Computed values

Within r2SCAN, SiO₂ (P3₁21) (low-quartz structure, stretched by the same strain along both in-plane axes of (101̄0), thickness free to change) is found to have a mean in-plane true stress (at 6.2% biaxial strain) of 7.70 GPa, a mean in-plane true stress (at 6.5% biaxial strain) of 8.21 GPa, a mean in-plane true stress (at 7% biaxial strain) of 9.32 GPa, a mean in-plane true stress (at 8% biaxial strain) of 11.4 GPa, a mean in-plane true stress (at 10% biaxial strain) of 15.5 GPa and a mean in-plane true stress (at 12% biaxial strain) of 19.4 GPa.
Within PBEsol, Ge (Fd3̄m) ((100) biaxial tension, equal in-plane strains, zero out-of-plane normal stress) is found to have a mean in-plane true stress (at 0.8% biaxial strain) of 0.96 GPa, a mean in-plane true stress (at 2% biaxial strain) of 2.29 GPa, a mean in-plane true stress (at 4% biaxial strain) of 4.19 GPa, a mean in-plane true stress (at 6% biaxial strain) of 5.68 GPa, a mean in-plane true stress (at 8% biaxial strain) of 6.95 GPa and a mean in-plane true stress (at 10% biaxial strain) of 7.74 GPa.
Within PBEsol, Si₃N₄ (P6₃/m) (structure type: β-Si₃N₄, biaxial loading, ε_xx = ε_yy > 0, σ_zz = 0, z ⊥ (112̄0)) (remark: past the peak, where the crystal may have given way; past the first instability in r2SCAN) is found to have a mean in-plane true stress (at 16.5% biaxial strain) of 43.3 GPa.
Within PBEsol, Al₂O₃ (R3̄c) (corundum prototype, stretched to equal strain along both in-plane axes of (0001), perpendicular strain optimized) (remark: past the first instability in r2SCAN) is found to have a mean in-plane true stress (at 16% biaxial strain) of 50.8 GPa, a mean in-plane true stress (at 18% biaxial strain) of 51.7 GPa, a mean in-plane true stress (at 20% biaxial strain) of 51.6 GPa and a mean in-plane true stress (at 22% biaxial strain) of 48.9 GPa.
Ir (Fm3̄m) ((100) biaxial tension, equal in-plane strains, zero out-of-plane normal stress) was studied in r2SCAN (remark: past the first instability in r2SCAN), where its mean in-plane true stress (at 8% biaxial strain) equals 35.4 GPa, its mean in-plane true stress (at 10% biaxial strain) equals 38.8 GPa, its mean in-plane true stress (at 11.2% biaxial strain) equals 39.5 GPa, its mean in-plane true stress (at 12% biaxial strain) equals 39.2 GPa, its mean in-plane true stress (at 12.5% biaxial strain) equals 38.3 GPa and its mean in-plane true stress (at 13% biaxial strain) equals 37.1 GPa.
Within PBEsol, Ga₂O₃ (C2/m) (β-Ga2O3-type structure, b < c < a, β = 104°, equibiaxial tensile strain in the (010) plane, relaxed along the plane normal) is found to have a mean in-plane true stress (at 0.8% biaxial strain) of 2.68 GPa, a mean in-plane true stress (at 2% biaxial strain) of 6.55 GPa, a mean in-plane true stress (at 4% biaxial strain) of 12.4 GPa and a mean in-plane true stress (at 6% biaxial strain) of 17.2 GPa.
Within RPBE, TiN (Fm3̄m) ((100) biaxial tension, equal in-plane strains, zero out-of-plane normal stress) (remark: past the first instability in r2SCAN) is found to have a mean in-plane true stress (at 6% biaxial strain) of 24.6 GPa, a mean in-plane true stress (at 8% biaxial strain) of 28.7 GPa, a mean in-plane true stress (at 10% biaxial strain) of 31.7 GPa, a mean in-plane true stress (at 12% biaxial strain) of 33.5 GPa, a mean in-plane true stress (at 14% biaxial strain) of 34.2 GPa and a mean in-plane true stress (at 16% biaxial strain) of 34.3 GPa.
Si (Fd3̄m) ((100) biaxial tension, equal in-plane strains, zero out-of-plane normal stress) was studied in r2SCAN, where its mean in-plane true stress (at 0.8% biaxial strain) equals 1.45 GPa, its mean in-plane true stress (at 2% biaxial strain) equals 3.49 GPa, its mean in-plane true stress (at 4% biaxial strain) equals 6.55 GPa, its mean in-plane true stress (at 6% biaxial strain) equals 9.21 GPa, its mean in-plane true stress (at 8% biaxial strain) equals 11.4 GPa and its mean in-plane true stress (at 10% biaxial strain) equals 13.2 GPa.
Within r2SCAN, InP (F4̄3m) ((100) biaxial tension, equal in-plane strains, zero out-of-plane normal stress) is found to have a mean in-plane true stress (at 12% biaxial strain) of 7.85 GPa, a mean in-plane true stress (at 14% biaxial strain) of 8.77 GPa, a mean in-plane true stress (at 16% biaxial strain) of 9.67 GPa, a mean in-plane true stress (at 18% biaxial strain) of 10.4 GPa, a mean in-plane true stress (at 20% biaxial strain) of 11.0 GPa and a mean in-plane true stress (at 22% biaxial strain) of 11.3 GPa.
Mo (Im-3m) (in biaxial tension in (110), equal strains in the plane, free along its normal) was studied in r2SCAN, where its mean in-plane true stress (at 0.8% biaxial strain) equals 3.41 GPa, its mean in-plane true stress (at 2% biaxial strain) equals 8.18 GPa, its mean in-plane true stress (at 4% biaxial strain) equals 14.6 GPa, its mean in-plane true stress (at 6% biaxial strain) equals 19.5 GPa, its mean in-plane true stress (at 8% biaxial strain) equals 22.4 GPa and its mean in-plane true stress (at 9.4% biaxial strain) equals 23.2 GPa.
Ta (Im3̄m) ((111) biaxial tension, equal in-plane strains, zero out-of-plane normal stress) was studied in PBEsol, where its mean in-plane true stress (at 0.8% biaxial strain) equals 2.38 GPa, its mean in-plane true stress (at 2% biaxial strain) equals 5.31 GPa, its mean in-plane true stress (at 4% biaxial strain) equals 9.02 GPa and its mean in-plane true stress (at 6% biaxial strain) equals 13.3 GPa.
GaN (P6₃mc) (wurtzite, equibiaxial tensile strain in the (112̄0) plane, out-of-plane stress relaxed) was studied in PBEsol, where its mean in-plane true stress (at 0.8% biaxial strain) equals 3.03 GPa, its mean in-plane true stress (at 2% biaxial strain) equals 7.47 GPa, its mean in-plane true stress (at 4% biaxial strain) equals 14.3 GPa, its mean in-plane true stress (at 6% biaxial strain) equals 20.3 GPa, its mean in-plane true stress (at 8% biaxial strain) equals 25.2 GPa and its mean in-plane true stress (at 10% biaxial strain) equals 29.0 GPa.
Within PBEsol, LiTaO3 (R3c) (LiNbO3-type structure, in biaxial tension in (10-10), equal strains in the plane, free along its normal) (remark: past the first instability in r2SCAN) is found to have a mean in-plane true stress (at 6% biaxial strain) of 12.2 GPa, a mean in-plane true stress (at 8% biaxial strain) of 12.9 GPa, a mean in-plane true stress (at 9% biaxial strain) of 12.8 GPa and a mean in-plane true stress (at 10% biaxial strain) of 11.9 GPa.
SiC (P6₃mc) (4H phase, isotropic in-plane tensile strain in (0001), relaxed along the plane normal) was studied in r2SCAN, where its mean in-plane true stress (at 24% biaxial strain) equals 47.8 GPa and its mean in-plane true stress (at 26% biaxial strain) equals 46.7 GPa.
Within r2SCAN, NiSi (Pnma) (MnP structure with b < a < c, under (001) biaxial tension, equal in-plane strains, zero out-of-plane normal stress) (remark: not well converged with the k-mesh, so an early peak may not be real) is found to have a mean in-plane true stress (at 14% biaxial strain) of 12.7 GPa.
C (Fd3̄m) ((100) biaxial tension, equal in-plane strains, zero out-of-plane normal stress) was studied in PBEsol, where its mean in-plane true stress (at 12% biaxial strain) equals 90.4 GPa, its mean in-plane true stress (at 14% biaxial strain) equals 98.0 GPa, its mean in-plane true stress (at 16% biaxial strain) equals 103.9 GPa, its mean in-plane true stress (at 18% biaxial strain) equals 108.3 GPa, its mean in-plane true stress (at 20% biaxial strain) equals 111.5 GPa and its mean in-plane true stress (at 22% biaxial strain) equals 113.6 GPa.
Within RPBE, AlNi (Pm3̄m) ((110) biaxial tension, equal in-plane strains, zero out-of-plane normal stress) is found to have a mean in-plane true stress (at 12% biaxial strain) of 16.7 GPa, a mean in-plane true stress (at 13% biaxial strain) of 16.4 GPa and a mean in-plane true stress (at 14% biaxial strain) of 15.6 GPa.
Within r2SCAN, TaN (P6̄m2) (structure type WC, equal biaxial tensile strain parallel to (0001), stress-free along the normal) is found to have a mean in-plane true stress (at 0.8% biaxial strain) of 6.50 GPa, a mean in-plane true stress (at 2% biaxial strain) of 15.5 GPa, a mean in-plane true stress (at 4% biaxial strain) of 28.5 GPa, a mean in-plane true stress (at 6% biaxial strain) of 39.2 GPa, a mean in-plane true stress (at 8% biaxial strain) of 47.9 GPa and a mean in-plane true stress (at 10% biaxial strain) of 54.8 GPa.
TiSi₂ (Fddd) (C54 structure, axes b < a < c, in biaxial tension in (010), equal strains in the plane, free along its normal) was studied in PBEsol (remark: past the first instability in r2SCAN), where its mean in-plane true stress (at 10% biaxial strain) equals 22.2 GPa, its mean in-plane true stress (at 12% biaxial strain) equals 23.1 GPa, its mean in-plane true stress (at 14% biaxial strain) equals 23.5 GPa, its mean in-plane true stress (at 16% biaxial strain) equals 23.6 GPa, its mean in-plane true stress (at 18% biaxial strain) equals 23.1 GPa and its mean in-plane true stress (at 20% biaxial strain) equals 22.6 GPa.
Within RPBE, CoSi2 (Fm-3m) (fluorite-type structure, in biaxial tension in (100), equal strains in the plane, free along its normal) is found to have a mean in-plane true stress (at 0.8% biaxial strain) of 1.53 GPa, a mean in-plane true stress (at 2% biaxial strain) of 3.88 GPa, a mean in-plane true stress (at 4% biaxial strain) of 7.85 GPa, a mean in-plane true stress (at 6% biaxial strain) of 11.7 GPa, a mean in-plane true stress (at 8% biaxial strain) of 15.2 GPa and a mean in-plane true stress (at 10% biaxial strain) of 18.3 GPa.
Within RPBE, GaAs (F4̄3m) ((111) biaxial tension, equal in-plane strains, zero out-of-plane normal stress) is found to have a mean in-plane true stress (at 12% biaxial strain) of 8.83 GPa, a mean in-plane true stress (at 14% biaxial strain) of 9.28 GPa, a mean in-plane true stress (at 16% biaxial strain) of 9.55 GPa, a mean in-plane true stress (at 18% biaxial strain) of 9.68 GPa, a mean in-plane true stress (at 20% biaxial strain) of 9.68 GPa and a mean in-plane true stress (at 22% biaxial strain) of 9.59 GPa.
AlN (P6₃mc) (wurtzite, equibiaxial tensile strain in the (101̄0) plane, out-of-plane stress relaxed) was studied in RPBE, where its mean in-plane true stress (at 0.8% biaxial strain) equals 3.03 GPa, its mean in-plane true stress (at 2% biaxial strain) equals 7.36 GPa, its mean in-plane true stress (at 4% biaxial strain) equals 14.0 GPa, its mean in-plane true stress (at 6% biaxial strain) equals 19.8 GPa, its mean in-plane true stress (at 8% biaxial strain) equals 24.7 GPa and its mean in-plane true stress (at 10% biaxial strain) equals 28.7 GPa.
RuAl (Pm-3m) (in biaxial tension in (100), equal strains in the plane, free along its normal) was studied in RPBE (remark: past the first instability in r2SCAN), where its mean in-plane true stress (at 12% biaxial strain) equals 25.8 GPa, its mean in-plane true stress (at 14% biaxial strain) equals 27.5 GPa, its mean in-plane true stress (at 16% biaxial strain) equals 28.4 GPa and its mean in-plane true stress (at 18% biaxial strain) equals 27.5 GPa.